Simulation summary

According to HISS, the (100) facet of PdGaAl (I4mm) (10.0 Å film) (remark: doubtful: it includes the strain energy of another functional's geometry) has a surface energy of 1.11 J/m².
At the SevenNet-l3i5 (machine-learned potential) level, the (110) facet of Ti<sub>3</sub>Ni<sub>5</sub> (P4/mmm) (10.8 Å film) shows a surface energy of 1.41 J/m².
At the HSE06 level, the (110) surface of IrPtNi3Al5 (P4mm) (6.2 Å film) (remark: doubtful: it includes the strain energy of another functional's geometry) shows a surface energy of 1.72 J/m².
According to MS1, the (100) facet of InAl<sub>8</sub> (I4/mmm) (4.4 Å film) (remark: doubtful: it includes the strain energy of another functional's geometry) has a surface energy of 1.05 J/m².
According to HSE06, the (10-10) facet of Sc<sub>3</sub>Pt<sub>3</sub>CuGe<sub>2</sub> (P-62m) (5.7 Å film) (remark: doubtful: it includes the strain energy of another functional's geometry) has a surface energy of 1.89 J/m².
According to SOGGA, the (010) surface of CaBi2O4 (Fdd2) (6.0 Å film) (remark: doubtful: it includes the strain energy of another functional's geometry) has a surface energy of 0.51 J/m².
According to BEEF-vdW, the (11-20) facet of ZrTiPt<sub>2</sub>Si<sub>2</sub> (R3m) (8.4 Å film) (remark: doubtful: it includes the strain energy of another functional's geometry) has a surface energy of 2.01 J/m².
At the HISS level, the (110) facet of Ta<sub>2</sub>NbMo<sub>3</sub> (P4/mmm) (6.8 Å film) (remark: doubtful: it includes the strain energy of another functional's geometry) shows a surface energy of 3.23 J/m².
At the BEEF-vdW level, the (010) surface of PtNi4CuAl4 (Amm2) (7.6 Å film) (remark: doubtful: it includes the strain energy of another functional's geometry) shows a surface energy of 1.74 J/m².
At the r2SCAN level, the (10-10) facet of MgTiN<sub>2</sub> (R-3m) (6.1 Å film) shows a surface energy of 3.84 J/m².
At the HSE06 level, the (100) facet of In<sub>3</sub>GaP<sub>4</sub> (I-42m) (11.5 Å film) shows a surface energy of 1.03 J/m².
At the HSE06 level, the (11-20) facet of V<sub>4</sub>InC<sub>2</sub>Sb (P-6m2) (4.6 Å film) (remark: doubtful: it includes the strain energy of another functional's geometry) shows a surface energy of 1.93 J/m².
According to HSE12s, the (001) surface of SrPd4Si2 (P42/mnm) (7.5 Å film) (remark: doubtful: it includes the strain energy of another functional's geometry) has a surface energy of 1.26 J/m².
According to GAM, the (010) facet of ZrCuGa (Pnma) (6.2 Å film) (remark: doubtful: it includes the strain energy of another functional's geometry) has a surface energy of 1.84 J/m².
According to r2SCAN, the (010) surface of WAs2 (C2/m) (9.9 Å film) has a surface energy of 1.40 J/m².
According to HISS, the (10-10) facet of Ti<sub>3</sub>TaNb<sub>2</sub>Ru<sub>6</sub> (P-3m1) (3.8 Å film) (remark: doubtful: it includes the strain energy of another functional's geometry) has a surface energy of 2.99 J/m².
At the r2SCAN level, the (101) facet of Ag<sub>2</sub>Cu<sub>3</sub> (P4/nmm) (11.3 Å film) shows a surface energy of 1.38 J/m².
According to r²SCAN+SOC, the (110) surface of Y2ZrSb3 (I4/mmm) (12.0 Å film) (remark: doubtful: it includes the strain energy of another functional's geometry) has a surface energy of 0.52 J/m².
At the PBEsol level, the (11-20) facet of ScAgTe<sub>2</sub> (R3m) (8.4 Å film) shows a surface energy of 0.39 J/m².
According to r2SCAN, the (100) facet of CaNi<sub>2</sub>P<sub>4</sub> (Fddd) (3.8 Å film) has a surface energy of 0.83 J/m².
At the HISS level, the (110) surface of Nb8Au (I4/mmm) (13.7 Å film) (remark: doubtful: it includes the strain energy of another functional's geometry) shows a surface energy of 2.86 J/m².
At the PBEsol level, the (11-20) facet of In<sub>3</sub>GaPAs<sub>3</sub> (P3m1) (8.4 Å film) shows a surface energy of 0.50 J/m².
At the LDA level, the (100) surface of Fe2Pd6Ag (C2/m) (8.1 Å film) (remark: doubtful: it includes the strain energy of another functional's geometry) shows a surface energy of 2.22 J/m².
According to HSE06, the (111) facet of CaTl<sub>3</sub> (Pm-3m) (11.0 Å film) (remark: doubtful: it includes the strain energy of another functional's geometry) has a surface energy of 0.41 J/m².
According to PBEsol, the (110) surface of IrGe2 (Fm-3m) (8.4 Å film) has a surface energy of 1.23 J/m².
According to r²SCAN+rVV10, the (100) facet of cobalt monosilicide (CoSi) (Pnma) (10.6 Å film) has a surface energy of 3.06 J/m².
According to PET-OMat-S (machine-learned potential), the (010) facet of SrPdNiGa<sub>5</sub> (Imm2) (17.8 Å film) has a surface energy of 0.83 J/m².
At the HSE12s level, the (100) surface of V5Mo7 (C2/m) (19.4 Å film) (remark: doubtful: it includes the strain energy of another functional's geometry) shows a surface energy of 3.23 J/m².
At the PBEsol level, the (110) facet of BaPdTe (I4<sub>1</sub>md) (11.4 Å film) shows a surface energy of 0.58 J/m².
According to HSE06, the (010) facet of aluminum niobate (AlNbO<sub>4</sub>) (P2<sub>1</sub>2<sub>1</sub>2) (4.9 Å film) has a surface energy of 1.02 J/m².
At the HSE12 level, the (100) surface of LiBaGaP2 (C2/m) (10.8 Å film) (remark: doubtful: it includes the strain energy of another functional's geometry) shows a surface energy of 0.91 J/m².
According to r2SCAN, the (100) facet of CoPdP (P4/nmm) (7.1 Å film) has a surface energy of 1.78 J/m².